[vdW-DF-C09] SrCu3Ru4O12 (space group Im-3) (remark: doubtful): heat of formation = -1.4 eV per atom
[PBEsol] CuTaO3 (space group R-3c, rhombohedral): heat of formation = -2.1 eV per atom